First-principles data

We ran PBE0-D3(BJ) on r2SCAN+rVV10 geometries on one triplet O2 molecule in amorphous Si40O40N18C10H14 cell representing SiOCN with 11 at.% H (at one cell's bottleneck, in a ring of 10 Si, 4 C and 6 O atoms, centred 1.34 Å from the nearest atom of the undisturbed glass, closest contact O to H 2.14 Å) (remark: not checked against measurements; the glass is a bond-switching model; the search can miss sites where the gas takes an electron or reacts; the barrier is only a lower bound for its path) and found that its barrier to permeation (highest point of the easiest path through the glass, relative to the free gas) is 0.61 eV and its barrier to diffusion (highest point of the easiest path through the glass, relative to the lowest site) is 0.87 eV.
We ran ωB97M-V/SMD//B3LYP-D4 on aqueous-phase silicon–oxygen bond cleavage by HF in hydrogen silsesquioxane modeled as the SiH(OH)2–OSiH3 cluster (3 further explicit waters, etchant at 1 mol/L, associative path) (remark: this method missed its lab check) and found that its electronic energy of the product complex relative to the separated reactants is -48.9 kJ/mol.
When the reaction O-H* + SiH2(NHtBu)2 → O-SiH2(NHtBu)* + tBuNH2 (first ligand exchange) on α-cristobalite SiO2(101) with 4.9 single Si-OH groups per nm² (1.63 nm² cell) is calculated with rev-vdW-DF2//r2SCAN+rVV10 (remark: r2SCAN+rVV10 missed its lab check on barriers), the activation barrier (from the adsorbed state) is 0.33 eV, the transition-state energy (relative to the separated reactants) is -0.76 eV, the reverse barrier (from the adsorbed products) is 0.82 eV and the overall barrier (largest rise from any state to a later one, desorption included) is 0.44 eV.
When the aqueous cleavage of the Si-O bond of Si(OH)2-O in the ring Si(OH)2O(SiH2O)4 (a cluster model of SiO2) by H3PO4 (3 further explicit waters, etchant at 1 mol/L, associative path) is calculated with ωB97M-V/SMD//B3LYP-D4 (remark: this method missed its lab check), the gas-phase electronic part of the Gibbs energy barrier at 25 °C is -79.9 kJ/mol, the continuum solvation part of the Gibbs energy barrier at 25 °C is 71.8 kJ/mol, the zero-point part of the Gibbs energy barrier at 25 °C is 5.9 kJ/mol, the thermal enthalpy part of the Gibbs energy barrier at 25 °C is -5.3 kJ/mol and the entropic (-TΔS) part of the Gibbs energy barrier at 25 °C is 72.0 kJ/mol.
When the gas-phase EI fragmentation SiF2Br2 + e⁻ → [SiF2Br]⁺ + Br + 2e⁻ is calculated with CCSD(T)//ωB97X-D3(BJ) (remark: not checked against measurements), the thermochemical threshold energy at 0 K is 12.44 eV.
We ran LAK + Boltzmann transport with a constant mean free path on epsilon-Cu3Sn in Pmmn (r2SCAN structure, axes a < c < b) (remark: the same calculation in r2SCAN missed its lab check) and found that its apparent carrier density from the size of the mean Hall coefficient at 295 K is 5.22 ×10²² cm⁻³ and its Hall mobility at 295 K per nm of mean free path is 1.23 cm²/(V s).
When the gas-phase reaction Ru(Me-amd)2(CO)2 → RuH(Me-amd)(CO)2 + CH3NC(CH3)NCH2 (Me-amd: N,N'-dimethylacetamidinate) is calculated with rev-vdW-DF2//PBE0-D3(BJ) (remark: the same calculation in ωB97M-V missed its lab check on main-group barriers; the saddle lies below the separated products; a bond opens before this saddle, over an unknown barrier), the activation enthalpy at 298 K (one step) is 113.4 kJ/mol.
We ran r2SCAN + one-dimensional multiphonon theory with HSE06 coupling on an O dopant on a N site in β-trisilicon tetranitride (on the N site with 3 Si neighbours at a mean 1.74 Å, net spin 1 μB at charge -2 and 0 μB at charge -3, in a metastable form at charge -2) (remark: it has rearranged away from the named sites; one charge is never the lowest (negative U); from an extrapolated curve; other routes probably dominate; such values missed their lab check badly, and real capture can be far faster) and found that its direct multiphonon capture cross-section at 300 K (hole capture at charge -3) is 7.4e-22 cm².
We ran a mean-field microkinetic model on RPBE//rev-vdW-DF2 (worse than guessing on published processes) on two-step thermal ALD of Rh on Rh(111) (first CpRh(CH2=CHCH=CH2), then HCHO) (doses: 10 Pa for 2 s then 100 Pa for 10 s, with 5 s purges) (remark: this model missed its lab check; the precursor already loosens a ligand as it lands; the model has no sink for the precursor's carbon, so any that stays limits growth; no growth of Rh, with solid C favoured; that may be false, as this functional puts deposition too far uphill; not yet steady) and found that its net Rh growth per cycle (100 °C) is 0.00 atoms/nm².
We ran ωB97M-V//ωB97X-D3(BJ) on the gas-phase dissociative electron attachment e⁻ + IrMe(CO) → Ir(CO) + CH3⁻ (remark: not checked against measurements) and found that its thermochemical threshold energy at 0 K is 2.19 eV.
We ran transition-state theory on optB88-vdW//r2SCAN+rVV10 on the reaction Hf(OiPr)4 → Hf(OiPr)3* + OiPr* (Hf(OiPr)4 = tetraisopropoxohafnium) at a full inhibitor layer of bis(dimethylamino)dimethylsilane (bound by SiMe2(NMe2)2 → SiC4H12N* + C2H6N*; 1.3 per nm²) on bare W(110) (1.48 nm² cell, gas at 10 Pa) (remark: not checked against measurements; from a constrained structure, not a true saddle; the inhibitors move aside, over an unknown barrier; the product can fall back, so it assumes a further step that takes 1 s; with estimated vibrations) and found that its log10 of the net rate per site in s⁻¹, ignoring competing reactions (150 °C) is -22.7, its log10 of the net rate per site in s⁻¹, ignoring competing reactions (250 °C) is -21.8 and its log10 of the net rate per site in s⁻¹, ignoring competing reactions (350 °C) is -21.3.
We ran r2SCAN on an Cu atom inserted into amorphous Al2SiO5 (charge +1, mean over cells' lowest sites) (remark: this method missed its lab check; a learned potential made the glass) and found that its distance from Cu to its nearest atom is 1.86 Å.
When an inhibitor layer of butyl(dimethylamino)dimethylsilane (bound by SiMe2(nBu)(NMe2) → SiC8H20N* + ½ H2) on bare Mo(110) (1.54 nm² cell) is calculated with optB88-vdW//r2SCAN+rVV10 (remark: r2SCAN+rVV10 missed its lab check on layers' densities and losses), the saturation coverage (until sites run out or further molecules gain over 1.3 eV less than the first) is 2.6 molecules per nm².
When P42/nmc tetragonal Hf0.5Zr0.5O2, Sc on 12.5% of cation sites, compensating O vacancies on 3.12% of O sites (stress-free, one quasi-random Hf14Zr14Sc4O62 cell) is calculated with r2SCAN (remark: the same calculation in r2SCAN+rVV10 missed its lab check; the tetragonal cell is distorted, and is tetragonal only on average), the mean static permittivity (at fixed strain) is 32.6, the lowest principal static permittivity (at fixed strain) is 21.5, the middle principal static permittivity (at fixed strain) is 30.9 and the highest principal static permittivity (at fixed strain) is 45.3.
When the loss of one H atom from adsorbed CH3C(CH)OH to the Ir(111) surface, leaving CH3C(C)OH* and H* is calculated with harmonic transition-state theory on RPBE//rev-vdW-DF2, the log10 of the backward rate constant in s⁻¹ (300 °C, per site at unit coverages) is 4.5.
We ran HSE06 (relaxed in HSE06) on F on O's site in amorphous In-Ga-Zn oxide (In:Ga:Zn = 5:1:6) (at an O site originally bonded to Zn at 1.97 Å, In at 2.05 Å, In at 2.12 Å, Zn at 2.33 Å, Fermi level at the conduction band minimum, against ½F2 and ½O2) (remark: a learned potential made the glass; not checked against measurements; one site in one model; includes a lasting rearrangement of the glass) and found that its formation energy (charge -1) is 1.23 eV.
We ran r2SCAN on a Zn atom (bonded to 5 O; 2.54 Å from the defect) at an O vacancy holding two H (charge 0; as two H on metals; the missing O was bonded to 3 In and 1 Ga; nearest metals Ga at 1.7 Å, In at 2.1 Å, In at 2.3 Å, In at 2.6 Å and Zn at 3.4 Å) in amorphous form of InGaZnO4 (remark: such values missed their lab check; a learned potential made the glass) and found that its quadrupole coupling C_Q of ⁶⁷Zn is 5.2 MHz and its field-gradient asymmetry η is 0.71.
We ran RPBE//rev-vdW-DF2 on the reaction Mo((CH3)3CN)2(CH3NCH2)(N(CH3)2)* → Mo((CH3)3CN)2(N(CH3)2)* + CH3NCH2* on Si-terminated tetragonal MoSi2(112) and found that its activation barrier from the adsorbed reactant is 0.61 eV.
We ran r2SCAN+rVV10 on tetragonal (P42/nmc) Hf0.5Zr0.5O2 with Al on 6.25% of the cation sites and compensating vacancies on 1.56% of the O sites (clamped to the polar phase's (001) plane at -3% biaxial strain, in its own lowest orientation, one quasi-random Hf15Zr15Al2O63 cell) (remark: the tetragonal cell is distorted, and is tetragonal only on average) and found that its effective coordination number of O is 3.1 and its mean bond length of O is 2.089 Å.
When neodymium-doped ZrO2 in the polar Pca2_1 phase, Nd on 6.25% of cation sites with compensating V_O on 1.56% of O sites (stress-free, one quasi-random Zr30Nd2O63 cell, single domain, axis 1 the long one and 3 along the polarization as counted from fluorite) is calculated with HSE06 (remark: not checked against measurements), the elastic constant C11 is 321 GPa, the elastic constant C22 is 375 GPa, the elastic constant C33 is 374 GPa, the elastic constant C23 is 124 GPa, the elastic constant C13 is 97 GPa and the elastic constant C12 is 125 GPa.
When NH3 on C-type (bixbyite) Y2O3(111) after fluorination to 9.3 F per square nanometre (coverage 0.52 per nm², intact) is calculated with HSE06-D3//r2SCAN+rVV10 (remark: not checked against measurements; one of several forms of this termination), the adsorption energy (negative if bound) is -0.98 eV.
When Co(cyclo[CCHCHCHCH])Cp adsorbed on Al/Co-terminated CoAl(110) is calculated with RPBE//rev-vdW-DF2 (remark: the same calculation in rev-vdW-DF2 missed its lab check; may include the slab's own magnetism), the formation energy (against Co(s), CH4(g) and H2(g)) is 12.82 eV.
We ran r2SCAN with half a core hole on an O atom (neighbours Zn at 1.93 Å (which has 4 O), Zn at 1.98 Å (4 O), Zn at 2.00 Å (4 O), In at 2.11 Å (5 O); 2.29 Å from the defect) at an O vacancy (charge +2; the missing O was bonded to 1 Ga and 3 Zn; nearest metals Ga at 1.8 Å, Zn at 2.0 Å, Zn at 2.2 Å, Zn at 2.7 Å and In at 3.6 Å) in amorphous multicomponent oxide with In, Ga and Zn cations in a mole ratio of 2:1:2 (remark: such values missed their lab check; a learned potential made the glass) and found that its shift of the onset of the O K-edge absorption (relative to the same atom without the defect) is 0.21 eV and its shift of the centroid of the O K-edge absorption (relative to the same atom without the defect) is -0.20 eV.
We ran r2SCAN-D4//rev-vdW-DF2 on solid Al(C9H11F6N2O)(Me)2 (C9H11F6N2O has SMILES CN(C)CCN=C(C=C([O-])C(F)(F)F)C(F)(F)F) (molecular crystal, space group P21/c, 4 formula units per primitive cell, hypothetical packing copied from the In analogue, an ordered model of a disordered crystal) (remark: the same calculation in rev-vdW-DF2 missed its lab check on differences between like compounds; melting and decomposition are ignored; this method overstates metal-organics' vapor pressures, on average over tenfold) and found that its log10 of the vapor pressure in Pa (25 °C) is 0.3, its log10 of the vapor pressure in Pa (75 °C) is 2.7, its log10 of the vapor pressure in Pa (125 °C) is 4.5 and its sublimation temperature at a vapor pressure of 1 Torr is 334 K.